Calculated properties

When monoclinic SO3 [P21/c] (+2% equibiaxial strain in (010)) is calculated with rVV10 (remark: without LO-TO splitting), the maximum zone-center phonon frequency (no LO-TO splitting) is 1427 cm^-1.
We ran SevenNet-l3i5 (machine-learned potential) on tetragonal Sr2HfSe4 (strontium hafnium selenide) [I4/mmm] (remark: without LO-TO splitting) and found that its maximum zone-center phonon frequency (no LO-TO splitting) is 231 cm^-1.
We ran PBEsol on RbAg2AuS2 [C2/m] (-1.6% biaxial strain in the (010) plane) (remark: without LO-TO splitting) and found that its maximum zone-center phonon frequency (no LO-TO splitting) is 355 cm^-1.
We ran HSE06+D3 on hexagonal Kr [P63/mmc] (under an applied pressure of 3 GPa) (remark: without LO-TO splitting) and found that its maximum zone-center phonon frequency (no LO-TO splitting) is 96 cm^-1.